Calculated properties

O-vacancy defect in a-In-Ga-Zn-O of metal composition In:Ga:Zn = 1:2:1 (atomic) / r²SCAN (remark: a learned potential made the glass; not checked against measurements) / standard deviation over samples of the long-range migration barrier from the deepest site, charge +2: 0.22 eV
polar orthorhombic HfO₂ (space group Pca2_1) with 6.25% of the cations replaced by Lu and 6.25% by Ta, 0 GPa, Hf₂₈Lu₂Ta₂O₆₄ quasirandom supercell, single configuration / r2SCAN+rVV10 (remark: not checked against measurements) / unit-cell parameter a: 5.233 Å / cell length b: 5.023 Å / unit-cell edge c: 5.048 Å
a-Si₃N₄ surface model with 4.3 NH₂ sites and 4.3 NH sites per nm², etch step (*N)2SiF2 + HF(g) → (*N)SiF3 + *NH (HF breaking the Si-N back bond; once the site has reacted with 1 HF; the site also has a dative bond to *NH), at the Si that starts bonded to F at 1.64, F at 1.68, N at 1.86, N at 1.96 and N at 1.97 Å, whose 1.86 Å bond breaks, 1.16 nm² cell / HSE06-D3(BJ)//r2SCAN+rVV10 (remark: not checked against measurements; its edge-sharing tetrahedra may be unusually reactive; one patch of a glass that a learned potential made; one site of one small amorphous model; the surface is metastable, as it has a lower form) / ΔE (separated reactants → product): -0.94 eV
the gas-phase dissociation TiF → Ti + F / CCSD(T)//ωB97X-D3(BJ) (remark: not checked against measurements; a ground state's spin is unsure) / energy required to break the bond at T = 0 K: 5.70 eV
alpha-alumina (space group R3̄c, No. 167), Br_O, total spin moment of 1 μB in the +4 charge state and 2 μB in the +3 charge state, with a metastable structure in the +3 charge state / DD-r2SCAN (remark: it has rearranged away from the named sites; one charge is never the lowest (negative U); the spin is unsure; an unsure charge correction; such barriers missed their lab check, and real ones can be far lower) / classical hole capture barrier at charge +3 from the configuration coordinate diagram: 0.00 eV / activation barrier for capture of a hole at charge +3, Marcus model: 0.00 eV
silicon, Co_Si, charge state q = 0, spin S = 1/2, defect density 1×10²⁰ cm⁻³, relaxation time approximation at 300 K / PBEsol (partly with r2SCAN force constants) + T-matrix and Boltzmann transport (remark: the same calculation in r2SCAN missed its lab check; leaves out scattering by the defect's spin or reorientation; rough, as its electronic state depends on the k-points) / frequency up to which the spectral thermal conductivity integrates to 50% of κ_lat: 3.5 THz / phonon mean free path (MFP) at which cumulative κ reaches 50% of the total: 77 nm
wurtzite ZnO doped with 25% Ca on the cation sites, single-domain (0001) epitaxial film, +1% biaxial strain, alloy modeled by one Zn₃₆Ca₁₂O₄₈ SQS / GGA-PBEsol (remark: not checked against measurements) / piezoelectric coefficient e33: 1.87 C/m² / piezoelectric coefficient e31: -0.56 C/m² / piezoelectric coefficient e15: -0.38 C/m² / e31,f piezoelectric coefficient of a substrate-clamped film: -1.96 C/m²
clean monoclinic ZrO₂(1̄11), ordered monolayer of the phosphonic acid C2H7O3P (R-PO(OH)2 → RPO3H* + H*, R = ethyl, H* on a surface anion) / optB88-vdW on rev-vdW-DF2 geometries (remark: not checked against measurements; a small difference, which magnifies errors; at one density or more, a proton has passed between the heads, so the equation gives their average form; at one density or more, protons moved, so the layer isn't quite the equation's product) / energy change per molecule added on taking the packing density from 2.25 to 4.51 per nm² (negative if energy is released): -2.2 eV
amorphous In-Ga oxide (In:Ga = 1:2), Ga atom (bonded to 4 O; 3.02 Å from the defect) at an O vacancy (charge 0; the missing O was bonded to 2 In and 1 Ga; nearest metals Ga at 1.6 Å, In at 1.9 Å, In at 2.4 Å, Ga at 3.0 Å and Ga at 3.4 Å) / r²SCAN (remark: such values missed their lab check; a learned potential made the glass) / nuclear quadrupole coupling constant C_Q of ⁷¹Ga: -14.6 MHz / EFG asymmetry parameter η: 0.64
Y₂Si₂O₇ (amorphous), reaction Si-O + H2O → Si-OH + H-O of one molecule with one Si-O bond, mean from a sample of 3 typical bonds / rev-vdW-DF2 on r2SCAN+rVV10 geometries (remark: the same calculation in r2SCAN+rVV10 missed its lab check on reaction energies; a learned potential made the glass; the search is unsure in glasses with a metal; many such bonds gave no path; at some sites the attacked bond doesn't fully break) / Δ_rE relative to the infinitely separated molecule and glass, negative if exoergic: 0.79 eV
atomic I adsorbed on Ni-terminated δ-Ni2Si(100) (axes b < a < c) / detailed balance with unit sticking on r2SCAN+rVV10//rev-vdW-DF2 (remark: the same calculation in rev-vdW-DF2 missed its lab check on binding energies) / log10 of the rate constant for desorption in s⁻¹ at 200 °C: -19.9 / log10 of the rate constant for desorption in s⁻¹ at 300 °C: -14.0 / log10 of the rate constant for desorption in s⁻¹ at 400 °C: -9.8
reaction Ru(EtCp)2(g) + 14 (CH3)2NNH2(g) → Ru(s) + 14 CH3NCH2(g) + 14 HCN(g) + 23 H2(g) / CCSD(T) with measured sublimation enthalpies / enthalpy of reaction at 298 K: 17.65 eV
gaseous BMe2(OMe)⁺, doublet, cation of: methoxydimethylborane / ωB97X-D3(BJ) / minimum center–ligand bond length r(B–C): 1.593 Å / longest B(center)–C(ligand) distance: 1.736 Å / B–O distance: 1.278 Å / angle subtended at B by two C atoms: 107 ° / smallest angle subtended at boron by its carbon and oxygen neighbours: 120 ° / widest angle at boron between B–C and B–O bonds: 133 °
a-SiO_x with x = 1.5 (simulation cell: Si₄₄O₆₆), reaction Si-Si + NH3 → Si-NH2 + H-Si of one molecule with one Si-Si bond, at one 2.42 Å bond selected for low transition-state energy, attacked Si coordinated by 2 O and 2 Si, leaving Si by 2 O and 2 Si, its other bonds at 101°, 105° and 125° to the breaking bond / PBE0-D3(BJ) on r2SCAN+rVV10 geometries (remark: the glass is a bond-switching model; the search may have missed a lower form) / calculated transition-state band gap at Γ: 3.14 eV
CH₃CH₂CH₂CH₃ on N/Ti-terminated TiN(100) / rev-vdW-DF2 (remark: this method missed its lab check on binding energies) / adsorption free energy in the harmonic approximation at 200 °C and 10 Pa: 0.71 eV / adsorption free energy in the harmonic approximation at 300 °C and 10 Pa: 0.93 eV / adsorption free energy in the harmonic approximation at 400 °C and 10 Pa: 1.15 eV
polar orthorhombic HfO₂ (space group Pca2_1) with 6.25% of the cations replaced by Y and 6.25% by Nb, (001) thin film under -2% biaxial strain, one quasirandom Hf₂₈Y₂Nb₂O₆₄ supercell / HSE06 on r2SCAN+rVV10 geometries (remark: not checked against measurements) / calculated bandgap (counting any defect levels): 4.69 eV
Ce_Al substitutional defect at the 180° DW on (101̄0) in wz-AlN, IDB* boundary (zigzag), defect carrying charge +1, sheet density of one defect per 93 Å², wall translated with a flat profile / r2SCAN on r2SCAN+rVV10 geometries (remark: not checked against measurements) / clean-wall barrier for an equal wall area: 3.110 eV
cubic scandium oxide, Mg_Sc, charge -1, on the Sc site with 6 O at 2.12 Å, atom: O with 3 Sc at 2.05 to 2.13 Å and 1 Mg at 2.13 Å, 2.1 Å from the defect / r2SCAN ΔSCF (remark: such values missed their lab check) / O 1s core-level binding energy shift from the defect-free crystal: -0.49 eV / O 1s initial-state CLS vs. defect-free bulk: -0.56 eV / final-state contribution to the O 1s core-level shift relative to the perfect crystal: 0.07 eV
B-niobium pentoxide, Ga_Nb / DD-RSH-CAM (remark: a further charge may be stable) / highest thermodynamically stable charge state: 0.00 e / lowest stable charge state: -2 e
the aqueous cleavage of the Si-O bond of Si(NH2)(OH)2-OSiH3 (a cluster model of silicon oxynitride) by HF2⁻, 3 further explicit waters, etchant at 1 mol/L, associative path / ωB97M-V/SMD//B3LYP-D4 (remark: this method missed its lab check) / G(reactant complex) − G(separated reactants) at 25 °C: 12.9 kJ/mol / ΔG of TS1 for Si-F bond formation at 25 °C with respect to the separate reactants: 38.0 kJ/mol / ΔG of the first intermediate (adduct) vs. separated reactants at 25 °C: -28.7 kJ/mol / free energy of the second transition state (formation of the Si–F bond) relative to the isolated reactants at 25 °C: 21.5 kJ/mol / Gibbs free energy of the second intermediate (adduct) relative to the separated reactants at 25 °C: -25.4 kJ/mol / free energy of the third transition state (Si-O bond breaking) with respect to the isolated reactants at 25 °C: 31.4 kJ/mol
the reaction W((CH3)3CN)2(N(CH3)2)2* + H* → W((CH3)3CN)2(N(CH3)2)* + HN(CH3)2* on W(110) / RPBE//rev-vdW-DF2 (remark: this method puts whole depositions too far uphill) / surface reaction energy ΔE, each adsorbate in its own cell: -0.92 eV
In-Zn-O in the amorphous phase (In:Zn at. ratio 1:3), Zn atom (bonded to 3 O and 1 H; to 4 O without the defect; 1.75 Å from the defect) at an O vacancy holding one H (charge +1; as H on metal; the missing O was bonded to 4 Zn; nearest metals Zn at 1.7 Å, Zn at 2.0 Å, Zn at 2.4 Å, Zn at 2.6 Å and Zn at 3.4 Å) / r²SCAN (remark: such values missed their lab check; a learned potential made the glass; includes a lasting rearrangement of the glass; the sign means little, as η is near 1) / C_Q(⁶⁷Zn): 13.3 MHz / EFG asymmetry parameter η: 0.99
CH₂NH* → CH₂* + NH* on TaN(101̄1) (ε phase, N-term.) / RPBE//rev-vdW-DF2 (remark: not checked against measurements) / surface reaction energy ΔE, each adsorbate in its own cell: -0.76 eV
Si vacancy close to the interface of a Si₀.₅Ge₀.₅ epilayer pseudomorphically strained to Si(001), distance into Si₀.₅Ge₀.₅ from interface 1: 7.7 Å, first coordination shell of 2 Ge and 2 Si / HSE (remark: one site in one model; this method missed its lab check) / defect level above the Si₀.₅Ge₀.₅ VBM for a change of charge from 0 to -1 with atoms frozen in the initial-state geometry: 0.54 eV / E(q = -1, geometry of q = 0) − E(q = -1, relaxed geometry): 0.14 eV / defect level above the Si₀.₅Ge₀.₅ VBM for a change of charge from -1 to 0 with atoms frozen in the initial-state geometry: 0.25 eV / E(q = 0, geometry of q = -1) − E(q = 0, relaxed geometry): 0.14 eV / ΔQ (0/-1): 2.8 amu^½ Å
solid Pt(C8H5F3NO)2 (C8H5F3NO has SMILES [O-]C(=Cc1ccccn1)C(F)(F)F), molecular crystal, space group P-1, 2 formula units per primitive cell / rev-vdW-DF2 / calculated density: 2.407 g/cm3
a-SiC:H with 42 at.% H (modeled as Si₄₀C₄₄H₆₀), reaction Si-H + NH3 → Si-NH2 + H2 of one molecule with one Si-H bond, one 1.5 Å bond chosen for a low-energy saddle point, first coordination shell 1 H + 3 C around the attacked Si and 1 Si around the leaving H / r2SCAN on r2SCAN+rVV10 geometries (remark: the same calculation in r2SCAN+rVV10 missed its lab check on reaction energies; the glass is a bond-switching model) / ΔE_rxn (vs. free molecule + empty glass, by-product removed to the gas phase, negative = favourable): -0.24 eV
dissociation of adsorbed SiCH₃ into adsorbed CH₃ and Si on Ni(111) / rev-vdW-DF2 (remark: this method missed its lab check) / transition-state energy relative to the adsorbed reactant: 1.38 eV
Cu2O(100) with 5.6 bridging OH per nm² (a model of copper's native oxide), carrying the product of O-H* + MoCl5 → O-MoCl4* + HCl, reaction MoCl4* + H2 → MoHCl3* + HCl, 1.43 nm² cell / r2SCAN+rVV10 / Bader charge of the reacting Mo atom at the transition state: 1.90 e / Bader charge of the reacting Cl atom at the transition state: -0.52 e
Al–Cu pair (neutral atoms, isolated), ΔE = E_pair − ΣE_atom, lowest electronic state identified / scalar-relativistic r2SCAN (remark: not checked against measurements) / interatomic potential at 0.2 Å: 7200.6 eV / interatomic potential at 0.25 Å: 4575.4 eV / interatomic potential at 0.3 Å: 2986.6 eV / interatomic potential at 0.35 Å: 2020.4 eV / interatomic potential at 0.4 Å: 1409.8 eV / interatomic potential at 0.45 Å: 1009.7 eV
α-cristobalite SiO2(101) with 4.9 single silanols per nm², O atom (in C5H13O2Si; bonded to C and Si; accepting an H bond from O; one of 2 alike) of the adsorbed product of the step O-H* + Si(nPr)(OMe)3 → O-Si(nPr)(OMe)2* + MeOH, coverage 0.61 per nm² / HSE06 ΔSCF on r2SCAN+rVV10 geometries (remark: not checked against measurements; the product may have lower forms) / core-level O 1s binding-energy shift (relative to O bonded to C and Si in gaseous Si(nPr)(OMe)3): 0.50 eV
fluorinated anatase TiO2(001), with 4.7 terminal F per nm², surface F atom (bonded to Ti; level with the surface's top heavy atom; one of 6 alike) / r2SCAN on r2SCAN+rVV10 geometries (remark: the real surface's full reconstruction is left out) / Bader charge on F in the ground state: -0.58 e / net Bader charge of the core-ionized fluorine atom, core-hole charge included: 0.06 e
bare Si0.5Ge0.5(100), with buckled dimers (p(2×2)) versus amorphous SiO2 with 4.1 OH per nm², initial uptake of Ge2H6 with no inhibitor, at 10 Pa precursor / transition-state theory on r2SCAN+rVV10 (no better than guessing on published processes) (remark: this method missed its lab check on sticking probabilities; first steps on ideal surfaces, not a film's selectivity; one patch of a glass that a learned potential made; the slab has a lower form; this approach missed its lab check on selectivity; uptake on bare SiGe may be too low) / log10 of the uptake rate on bare SiGe over that on SiO2 (400 °C): 11.8